SrCd2P2 (P-3m1) by r²SCAN → energy of formation -0.75 eV/atom
CaGaAlSe4 (Ama2) by r²SCAN+rVV10 → energy of formation -1.28 eV/atom